a-In-Si-O (In:Si = 5:1) containing an H_i defect, avg. over sites by HISS (remark: a learned potential made the glass; not checked against measurements; some of its traps are shallow in r2SCAN, and may ionise in a larger cell) → (+/-) defect level below the bottom of the conduction band -0.46 eV, (+1/-1) charge transition level below the conduction band minimum, after any downhill hop in each charge state -0.52 eV
rutile GeO2 (space group P42/mnm), As on Ge's site next to a vacancy of O, charge 0, spin 1/2, about Cs symmetry, nucleus: O with 3 Ge at 1.85 to 1.94 Å, 1.94 Å from the atom with the most spin by hybrid DFT (HSE06) (remark: this charge is never the stable one) → Fermi contact hyperfine coupling a_iso of ¹⁷O -75.5 MHz, A_dip(¹⁷O) (A∥ = A_iso + 2A_dip) -10.5 MHz, ¹⁷O quadrupolar coupling constant CQ 7.72 MHz, asymmetry of the EFG tensor 0.27, integrated spin magnetization in the atom's Voronoi volume 0.069 electrons, integrated s spin density inside the atomic PAW sphere 0.008 electrons
amorphous In-Zn-O with In:Zn = 2:1, O atom (bonded to 2 In and 1 Zn; 3.20 Å from the defect) at two interstitial H from a split H2 (charge 0; as one H on metal and a hydroxyl; the metals nearest to either H are Zn at 1.7 Å, In at 2.1 Å, In at 2.6 Å, In at 2.8 Å and In at 2.9 Å) by DFT (r2SCAN) (remark: such values missed their lab check; a learned potential made the glass) → ¹⁷O quadrupole coupling C_Q (eQV_zz/h) 5.46 MHz, asymmetry ηQ of the quadrupole coupling tensor 0.21
O vacancy near the Al2O3/In-terminated InAs(001) interface, 1.8 Å into the amorphous Al2O3 from interface 2, the lower cation-terminated (001) face of InAs against Al2O3, at a site bonded to 3 Al, Fermi level at the VBM of InAs, against O2 molecules by hybrid DFT (HSE06) (remark: one site in one model; not checked against measurements) → formation energy of the defect with charge q = 0 5.91 eV
ordered Hf0.5Zr0.5O2 (space group Pc), Ta_{Hf}-O_{i} associate, polar orthorhombic polymorph, (001) planes occupied alternately by hafnium and zirconium, defect of net charge +1 at the oxygen position 2.04 to 2.16 Å from 2 Zr and 2.13 Å from 1 Hf by DFT (r2SCAN) (remark: such values missed their lab check, which had only other elements) → Zr 3d EB(defective) − EB(pristine) in the initial-state picture for an atom 2.7 Å from the defect centre 0.10 eV, Zr 3d EB(defective) − EB(pristine) in the initial-state picture for an atom 2.9 Å from the defect centre 0.13 eV, Hf 4f EB(defective) − EB(pristine) in the initial-state picture for an atom 3.5 Å from the defect centre 0.32 eV, Hf 4f EB(defective) − EB(pristine) in the initial-state picture for an atom 3.9 Å from the defect centre 0.19 eV
wurtzite gallium nitride (space group P63mc), Fe_{Ga}-H_{i} associate, most stable geometry for each charge state by hybrid DFT (HSE06) (remark: not checked against measurements) → V_rel (q = 0) 7.7 Å3, slope of the defect formation energy versus biaxial strain in the (001) plane (tensile positive) for charge state 0 -162 meV/%, rate of change of the formation energy with uniaxial-stress tensile strain along [100], q = 0, lowest value over orientations -68 meV/%, strain derivative of the defect formation energy for uniaxial stress along [100] (tensile strain positive), charge state 0, maximum over defect orientations -29 meV/%
amorphous SiO2 with an OH coverage of 4.1 nm⁻², etch step (*O)2Si(OH)2 + H2O(g) → (*O)Si(OH)3 + *OH (H2O breaking the Si-O back bond), Si site, starting Si-O bonds (Å): 1.60, 1.63, 1.64, 1.64, cell 1.45 nm² by r2SCAN+rVV10 (remark: not checked against measurements; one patch of a glass that a learned potential made; one site of one small amorphous model; the surface is metastable, as it has a lower form) → E(product) − E(separated reactants) -0.35 eV, reaction energy from the separated reactants to the product, at the best site found -0.47 eV
thermal ALD of TiN on N/Ti-terminated TiN(100) from TiCpCl3, then NH3, then H2, doses: 10 Pa for 2 s then 100 Pa for 10 s then 100 Pa for 10 s, with 5 s purges by a mean-field microkinetic model on rev-vdW-DF2 (worse than guessing on published processes) (remark: this model missed its lab check; the model lacks some of a nitride's states, so a lack of growth may be false; the model has no sink for the precursor's carbon, so any that stays limits growth; no growth of TiN; that may be false, as this functional puts deposition too far uphill) → net growth per cycle (GPC) of N at 100 °C 0.00 atoms/nm², net growth per cycle (GPC) of Ti at 100 °C 0.00 atoms/nm², net growth per cycle (GPC) of N at 200 °C 0.00 atoms/nm², net growth per cycle (GPC) of Ti at 200 °C 0.00 atoms/nm², net growth per cycle (GPC) of N at 300 °C 0.00 atoms/nm², net growth per cycle (GPC) of Ti at 300 °C 0.00 atoms/nm²